{"formula": "amorphous multicomponent oxide with In, Ga and Zn cations in a mole ratio of 2:1:3", "case": "O atom (bonded to 1 Ga and 3 Zn; 3.05 Å from the defect) at an O vacancy holding one H (charge -1; as H on metal; the missing O was bonded to 1 In and 2 Zn; nearest metals Zn at 1.2 Å, In at 1.8 Å, Zn at 2.0 Å, Zn at 3.2 Å and Zn at 3.3 Å)", "xc": "HSE06 on r2SCAN geometries", "remark": "such values missed their lab check; a learned potential made the glass; it may ionize in a larger cell; metals trap two of the electrons, and in HSE06 such forms are almost never as stable as charge +1; the sign means little, as η is near 1", "¹⁷O quadrupolar coupling constant C_Q [MHz]": -2.64}
{"formula": "amorphous multicomponent oxide with In, Ga and Zn cations in a mole ratio of 5:1:6", "case": "O atom (bonded to 3 In and 1 Zn; 3.22 Å from the defect) at an O vacancy holding one H (charge -1; as H on metal; the missing O was bonded to 2 In and 2 Zn; nearest metals Zn at 1.8 Å, In at 1.9 Å, In at 1.9 Å, Zn at 2.5 Å and Zn at 3.1 Å)", "xc": "DFT (r2SCAN)", "remark": "such values missed their lab check; a learned potential made the glass; the structure isn't a minimum in HSE06; metals trap two of the electrons, and in HSE06 such forms are almost never as stable as charge +1", "¹⁷O quadrupolar coupling constant C_Q [MHz]": 2.41, "asymmetry parameter of the nuclear quadrupole interaction": 0.60}
{"formula": "amorphous multicomponent oxide with In, Ga and Zn cations in a mole ratio of 2:1:1", "case": "O atom (bonded to 1 In, 1 Ga and 2 Zn; 3.71 Å from the defect) at interstitial H (charge -1; as a hydroxyl; nearest metals Ga at 2.2 Å, Zn at 2.3 Å, In at 2.4 Å, In at 3.0 Å and In at 3.0 Å)", "xc": "DFT (r2SCAN)", "remark": "such values missed their lab check; a learned potential made the glass; it may ionize in a larger cell; metals trap two of the electrons, and in HSE06 such forms are almost never as stable as charge +1", "¹⁷O quadrupolar coupling constant C_Q [MHz]": 3.06, "asymmetry parameter of the nuclear quadrupole interaction": 0.69}
{"formula": "low-density non-crystalline InGaZnO4 (mass density 5.24 g/cm³)", "case": "O atom (bonded to 2 Ga and 1 Zn; 2.69 Å from the defect) at an O vacancy with one H 3.1 Å away (charge -1; as H on metal; the missing O was bonded to 1 In, 2 Ga and 1 Zn; the metals nearest to the vacant site are Zn at 1.6 Å, In at 2.0 Å, Ga at 2.3 Å, In at 3.2 Å and Ga at 3.4 Å)", "xc": "DFT (r2SCAN)", "remark": "such values missed their lab check; a learned potential made the glass; it may ionize in a larger cell; metals trap two of the electrons, and in HSE06 such forms are almost never as stable as charge +1", "¹⁷O quadrupolar coupling constant C_Q [MHz]": 4.65, "asymmetry parameter of the nuclear quadrupole interaction": 0.39}
{"formula": "amorphous multicomponent oxide with In, Ga and Zn cations in a mole ratio of 1:2:1", "case": "O atom (bonded to 1 In, 1 Ga and 1 Zn at 1.80 to 2.06 Å), defect-free, melt-quenched sample 5", "xc": "DFT (r2SCAN)", "remark": "such values missed their lab check; a learned potential made the glass", "¹⁷O quadrupolar coupling constant C_Q [MHz]": 4.83, "asymmetry parameter of the nuclear quadrupole interaction": 0.39}
{"formula": "amorphous In-Ga-O with In:Ga = 1:5", "case": "O atom (bonded to 3 In and 1 Ga; to 2 In and 1 Ga without the defect; 2.82 Å from the defect) at interstitial H (charge -1; as a hydroxyl; nearest metals Ga at 2.2 Å, In at 2.6 Å, Ga at 2.8 Å, Ga at 2.8 Å and Ga at 3.1 Å)", "xc": "LAK on r2SCAN geometries", "remark": "such values missed their lab check; a learned potential made the glass; metals trap two of the electrons, and in HSE06 such forms are almost never as stable as charge +1; includes a lasting rearrangement of the glass; the sign means little, as η is near 1", "¹⁷O quadrupolar coupling constant C_Q [MHz]": -2.56}
{"formula": "amorphous Ga-Zn-O with Ga:Zn = 1:1", "case": "O atom (bonded to 3 Ga; 2.80 Å from the defect) at an O vacancy holding one H (charge -1; as H on metal; the missing O was bonded to 1 Ga and 3 Zn; nearest metals Ga at 1.8 Å, Zn at 2.6 Å, Zn at 2.6 Å, Zn at 2.7 Å and Ga at 2.8 Å)", "xc": "LAK on r2SCAN geometries", "remark": "such values missed their lab check; a learned potential made the glass; metals trap two of the electrons; includes a lasting rearrangement of the glass", "¹⁷O quadrupolar coupling constant C_Q [MHz]": 5.41}
{"formula": "amorphous Ga-Zn oxide (Ga:Zn = 5:1)", "case": "O atom (bonded to 2 Ga and 1 Zn; 3.43 Å from the defect) at interstitial H (charge +1; as a hydroxyl; nearest metals Ga at 2.3 Å, Ga at 2.8 Å, Ga at 2.9 Å, Zn at 2.9 Å and Ga at 3.1 Å)", "xc": "LAK on r2SCAN geometries", "remark": "such values missed their lab check; a learned potential made the glass", "¹⁷O quadrupolar coupling constant C_Q [MHz]": 4.69}
{"formula": "amorphous In-Zn-O with In:Zn = 1:1", "case": "O atom (bonded to 2 In and 2 Zn; 3.00 Å from the defect) at interstitial H (charge -1; as H on metal; nearest metals Zn at 1.6 Å, Zn at 1.6 Å, In at 2.9 Å, In at 2.9 Å and In at 3.2 Å)", "xc": "DFT (r2SCAN)", "remark": "such values missed their lab check; a learned potential made the glass; usually not the lowest form at this charge; includes a lasting rearrangement of the glass", "¹⁷O quadrupolar coupling constant C_Q [MHz]": 2.65, "asymmetry parameter of the nuclear quadrupole interaction": 0.87}
{"formula": "amorphous In-Ga-Zn oxide (In:Ga:Zn = 3:1:1)", "case": "O atom (of a hydroxyl; neighbours In at 2.17 Å (which has 5 O), In at 2.37 Å (6 O), In at 2.55 Å (6 O); H at 0.993 Å; 0.99 Å from the defect) at interstitial H (charge +1; as a hydroxyl; nearest metals In at 2.4 Å, Zn at 2.6 Å, In at 2.6 Å, In at 2.9 Å and Ga at 3.0 Å)", "xc": "LAK on r2SCAN geometries", "remark": "such values missed their lab check; a learned potential made the glass", "¹⁷O quadrupolar coupling constant C_Q [MHz]": 5.32, "asymmetry parameter of the nuclear quadrupole interaction": 0.87}
{"formula": "amorphous multicomponent oxide with In, Ga and Zn cations in a mole ratio of 2:3:1", "case": "O atom (bonded to 3 Ga at 1.92 to 1.95 Å), defect-free, melt-quenched sample 6", "xc": "DFT (r2SCAN)", "remark": "such values missed their lab check; a learned potential made the glass", "¹⁷O quadrupolar coupling constant C_Q [MHz]": 5.22, "asymmetry parameter of the nuclear quadrupole interaction": 0.49}
{"formula": "amorphous In-Ga-Zn oxide (In:Ga:Zn = 1:4:1)", "case": "O atom (bonded to 1 In and 3 Ga at 1.87 to 2.60 Å), defect-free, quenched sample 4", "xc": "HSE06 on r2SCAN geometries", "remark": "such values missed their lab check; a learned potential made the glass", "¹⁷O quadrupolar coupling constant C_Q [MHz]": 3.03}
{"formula": "amorphous-phase Ga2O3", "case": "O atom (bonded to 3 Ga; 2.92 Å from the defect) (the lower in coupling of 2 such) at an O vacancy holding two H (charge +2; as one H on metal and a hydroxyl; the missing O was bonded to 3 Ga; nearest metals Ga at 1.8 Å, Ga at 1.9 Å, Ga at 2.3 Å, Ga at 3.0 Å and Ga at 3.7 Å)", "xc": "LAK on r2SCAN geometries", "remark": "such values missed their lab check; a learned potential made the glass", "¹⁷O quadrupolar coupling constant C_Q [MHz]": 5.24}
{"formula": "amorphous In-Zn-O with In:Zn = 5:1", "case": "O atom (bonded to 4 In; 2.78 Å from the defect) at an O vacancy holding one H (charge +1; as H on metal; the missing O was bonded to 3 In and 1 Zn; nearest metals In at 2.1 Å, In at 2.2 Å, In at 2.6 Å, Zn at 3.3 Å and In at 3.4 Å)", "xc": "DFT (r2SCAN)", "remark": "such values missed their lab check; a learned potential made the glass", "¹⁷O quadrupolar coupling constant C_Q [MHz]": -2.43, "asymmetry parameter of the nuclear quadrupole interaction": 0.54}
{"formula": "amorphous In-Zn-O with In:Zn = 2:1", "case": "O atom (bonded to 4 In; 3.55 Å from the defect) at two interstitial H from a split H2 (charge 0; as one H on metal and a hydroxyl; the metals nearest to either H are Zn at 1.6 Å, Zn at 2.4 Å, In at 2.5 Å, Zn at 2.6 Å and In at 2.7 Å)", "xc": "DFT (r2SCAN)", "remark": "such values missed their lab check; a learned potential made the glass", "¹⁷O quadrupolar coupling constant C_Q [MHz]": 3.34, "asymmetry parameter of the nuclear quadrupole interaction": 0.58}
{"formula": "amorphous In-Ga-O with In:Ga = 1:2", "case": "O atom (bonded to 2 In and 1 Ga; 3.78 Å from the defect) at interstitial H (charge -1; as a hydroxyl; nearest metals Ga at 2.5 Å, Ga at 2.6 Å, In at 2.6 Å, Ga at 2.8 Å and In at 2.8 Å)", "xc": "HSE06 on r2SCAN geometries", "remark": "such values missed their lab check; a learned potential made the glass; metals trap two of the electrons, and in HSE06 such forms are almost never as stable as charge +1; includes a lasting rearrangement of the glass", "¹⁷O quadrupolar coupling constant C_Q [MHz]": 6.28}